Within r²SCAN, Cu2FeGeSe4 in I-42m is found to have an average electron effective mass of 1.40 m0.

Within HSE06, Sr2NiZn2As3 in P63/mmc is found to have a calculated band-gap energy of 0.00 eV.

Within r²SCAN+rVV10, Rb5CeO4 in Cmmm is found to have a Fermi-level density of states of 0.092 per eV per atom.

BaRhSn5 in P4/mmm was studied in r²SCAN, where its optical dielectric constant (real part, 633 nm) equals -4.5 and its imaginary part of the dielectric function at 633 nm equals 27.

Ti4CoSb2 in I4/mcm was studied in r²SCAN, where its number of electrons in occupied 3d states per Ti atom equals 3.0, its E_F-referenced center of mass of the occupied Ti 3d partial DOS equals -1.77 eV, its number of electrons in occupied 3d states per Co atom equals 7.8, its E_F-referenced center of mass of the occupied Co 3d partial DOS equals -2.34 eV, its number of electrons in occupied 5s states per Sb atom equals 1.6 and its E_F-referenced center of mass of the occupied Sb 5s partial DOS equals -9.91 eV.

AgInSn in Ima2 was studied in r²SCAN, where its Fermi-level density of states equals 0.40 per eV per atom.

Within r²SCAN, Fe4Zn3 in I4/mmm is found to have a magnetic moment per atom of 0.00 μ_B/atom.

Within r²SCAN, Rh2IrAl3 in P4/mmm is found to have an imaginary part of the dielectric constant due to interband transitions at 3 eV of 12 and an imaginary part of the dielectric constant due to interband transitions at 5 eV of 5.9.

C4H11BBrF4N in P21/m was studied in r²SCAN+rVV10, where its elastic stiffness C11 equals 24.9 GPa, its elastic stiffness C12 equals 13.4 GPa, its elastic stiffness C13 equals 11.5 GPa, its elastic stiffness C22 equals 30.8 GPa, its elastic stiffness C23 equals 8.1 GPa and its elastic stiffness C33 equals 31.3 GPa.

Within r²SCAN, BaY2TiN4 in Cmcm is found to have a hole effective mass along the c axis of 0.71 m0, a hole effective mass along the b axis of 1.1 m0 and a hole effective mass along a of 1.6 m0.

Zr8Ni21 in P-1 was studied in r²SCAN, where its number of electrons in occupied 4d states per Zr atom equals 3.2, its E_F-referenced center of mass of the occupied Zr 4d partial DOS equals -2.79 eV, its number of electrons in occupied 3d states per Ni atom equals 8.8 and its E_F-referenced center of mass of the occupied Ni 3d partial DOS equals -2.03 eV.

Bi3(TeO6)(BO3) in P63 was studied in HSE06, where its calculated band-gap energy equals 4.03 eV.